Simulation summary

Au incorporated on the Cu sublattice in monoclinic GeCu2O4 in C2/c, no. 15 (1 of 8 replaced) was studied in GGA-PBEsol (remark: doubtful: it relaxed to a cell whose proportions differ from the given one's by over 8%), where its substitutional energy equals 1.7 eV.
Within HSE06 hybrid DFT, triclinic Cd4Sn5GeO16 in P-1, no. 2 is found to have a theoretical widest band gap in the vicinity of the Fermi level of 2.638 eV and a theoretical electronic gap between occupied and empty levels of 2.638 eV.
A neutral Co-on-vanadium antisite defect in tetragonal VCo6Ge in P4/mmm, no. 123 (32-atom cell, μ_i = μ_i(pure element)) was studied in PET-OMat-S (machine-learned potential), where its formation enthalpy equals 0.8 eV.
Within r2SCAN meta-GGA, Ge incorporated on the In sublattice in triclinic InAl3B2P6 in P1, no. 1 (1 of 4 replaced) is found to have a cell parameter a of 3.676 angstrom, a b-axis length of 6.137 angstrom, a cell parameter along the c axis of 9.702 angstrom, an average distance from the dopant site to its 4 nearest neighbors of 2.341 angstrom and an atomic volume change ΔΩ/Ω_0 of -1.067 %.
Within GGA-PBEsol, Co incorporated on the Ni sublattice (site 1 of 3) in orthorhombic Cr3Ni5 in Cmmm, no. 65 (1 of 20 replaced) (remark: doubtful) is found to have a DOS near E_F (about ±0.4 eV) of 1.230 states/eV per atom, a spin polarization ratio near the Fermi energy of 33.61 %, a net spin magnetic moment per cell of 6.374 μ_B and a largest local magnetic moment (spin contribution) of 1.573 μ_B.
Within HSE06 hybrid DFT, a neutral C vacancy (next to 5 Nb and 1 Ta) in TiNb4TaC6 in P1 (36-atom cell, from the pure elements) (remark: doubtful: it includes the strain energy of another functional's geometry) is found to have a formation enthalpy of 0.1 eV.
Fe incorporated on the Ti sublattice in cubic TiCu2Al in Fm-3m, no. 225 (1 of 8 replaced) was studied in PBEsol+SOC, where its DOS near E_F (about ±0.4 eV) equals 0.489 states/eV per atom, its net spin magnetic moment per cell equals 4.203 μ_B, its largest local magnetic moment (spin contribution) equals 2.776 μ_B and its maximum absolute local orbital moment equals 0.068 μ_B.
The (010) surface of NiPS in Pca21 (11.0 Å film) was studied in HSE12s (remark: doubtful: it includes the strain energy of another functional's geometry), where its surface formation energy equals 0.0 J/m^2.
A (100) film of W3Al8 (about 13 Å thick ({320} on the underlying tetragonal axes), with Ti for the outermost Al) was studied in HSE06 hybrid DFT, where its electron work function equals 3.5 eV.
trigonal Ca2MgIn6 in P-3m1, no. 164 was studied in PET-OMat-S (machine-learned potential), where its Voigt–Reuss–Hill shear modulus equals 11.21 GPa, its Hill-averaged Young's modulus equals 30.48 GPa, its c11 equals 48.75 GPa, its c12 equals 25.94 GPa, its c13 equals 30.16 GPa and its c33 equals 58.45 GPa.
Cs2ZrCl4Br2 in C2/m was studied in DFT-LDA (remark: doubtful: it includes the strain energy of another functional's geometry), where its E_f equals -2.2 eV per atom.
Within HSE06 hybrid DFT, a neutral Ti-on-Zr antisite defect (site 1 of 2) in rhombohedral Ti2Zr2MoC5 in R3m, no. 160 (40 atoms per supercell) is found to have a DOS near E_F (about ±0.4 eV) of 0.171 states/eV per atom.
Within r²SCAN-L, F substituting for C (site 1 of 3) in Ti3MoC3N in R3m (1 in 12) is found to have a DOS near E_F (about ±0.4 eV) of 0.371 states/eV per atom.
Within GGA-PBEsol, As incorporated on the C sublattice in orthorhombic Ge5Si2C in Cmm2, no. 35 (1 of 4 replaced) is found to have a substitutional energy of -1.9 eV.
triclinic H4CdCN2OCl2 in P-1, no. 2 was studied in DD-RSH-CAM, where its theoretical widest band gap in the vicinity of the Fermi level equals 7.346 eV and its theoretical electronic gap between occupied and empty levels equals 7.346 eV.
rhombohedral Cd4Se3Te(11-20) surface in R3m, no. 160 (film thickness 6.6 Å) was studied in GGA-PBEsol, where its ionization potential equals 5.5 eV.
A neutral Hf vacancy in tetragonal HfZrTi2As2 in I4mm, no. 107 (30 atoms per supercell) was studied in r2SCAN meta-GGA, where its DOS near E_F (about ±0.4 eV) equals 0.644 states/eV per atom.
hexagonal tin(0001) surface in P63/mmc, no. 194 (H-passivated thin film, t = 15.1 Å) was studied in WC, where its DOS near E_F (about ±0.2 eV) equals 0.028 states/eV per atom.
rhombohedral BaAuZnIn(11-20) surface in R3m, no. 160 (film thickness 6.8 Å) was studied in r2SCAN meta-GGA, where its theoretical VBM–CBM gap equals 0.0 eV.
orthorhombic ZrAuGa in Pnma, no. 62 was studied in SevenNet-0 (machine-learned potential) (remark: doubtful: it relaxed to a cell whose proportions differ from the given one's by over 8%), where its E_f equals -0.6 eV per atom.
Within GGA-PBEsol, cubic HfFeRhAl(110) surface in F-43m, no. 216 (film thickness 6.5 Å) is found to have a mean nearest-neighbor separation of 2.577 angstrom, a height difference between the highest and lowest nuclei in the film of 4.400 angstrom and a smallest interatomic separation of 2.534 angstrom.
trigonal IrCo3Ni2(11-20) surface in P3m1, no. 156 (film thickness 3.8 Å) was studied in GGA-PBEsol, where its mean nearest-neighbor separation equals 2.322 angstrom, its height difference between the highest and lowest nuclei in the film equals 2.592 angstrom and its smallest interatomic separation equals 2.240 angstrom.
Nb incorporated on the Ta sublattice in trigonal ZrTaSe2Te2 in P-3m1, no. 164 (doped with 14.3% niobium) was studied in rVV10 (remark: doubtful: the cells may differ in a second way, such as a distortion that only some of them made, so their differences needn't come from the stated change), where its DOS near E_F (about ±0.4 eV) equals 0.443 states/eV per atom.
tetragonal ScV2Ga4 in I4/mmm, no. 139 was studied in r2SCAN meta-GGA, where its DOS near E_F (about ±0.2 eV) equals 0.457 states/eV per atom.
Within DFT-LDA, monoclinic Sn2GeSi(010) surface in P21/m, no. 11 (H-passivated thin film, t = 6.4 Å) is found to have an electron affinity of 3.7 eV.
tetragonal hafnium diantimonide(101) surface in I4/mcm, no. 140 (film thickness 6.8 Å) was studied in optPBE-vdW (remark: doubtful: it includes the strain energy of another functional's geometry), where its surface formation energy equals 0.8 J/m^2.
trigonal Ca3LaZn8 in P3, no. 143 was studied in r²SCAN+SOC, where its DOS near E_F (about ±0.4 eV) equals 0.457 states/eV per atom.
Ge incorporated on the Sb sublattice (site 1 of 3) in monoclinic In2Al2PSb3 in Pm, no. 6 (1 of 12 replaced) was studied in optB86b-vdW (remark: doubtful: it includes the strain energy of another functional's geometry), where its substitutional energy equals 0.3 eV.
Within GGA-PBEsol, the (11-20) surface of Ni2AuInSb in P3m1 (8.5 Å film) is found to have a surface formation energy of 1.1 J/m^2.
tetragonal SrPdNiSb2(100) surface in P4/nmm, no. 129 (film thickness 4.5 Å) was studied in DFT-LDA, where its DOS near E_F (about ±0.2 eV) equals 0.708 states/eV per atom.
orthorhombic Cs2Ni3Te4 in Fmmm, no. 69 was studied in TM, where its theoretical minimum vertical band gap equals 0.648 eV.
Within SevenNet-l3i5 (machine-learned potential), Mg incorporated on the Ag sublattice (next to 6 Ag and 6 Pd) in tetragonal Pd4Ag5 in I4/mmm, no. 139 (1 of 15 replaced) is found to have a substitutional energy of -1.3 eV.